Computed values

GGA-PBE run on ordered W0.5Mo0.5O3 in P21/c, #14 (remark: doubtful: it includes the strain energy of another functional's geometry) finished: relative energy with respect to the Cmm2 (form 1) polymorph = 70.13 meV/atom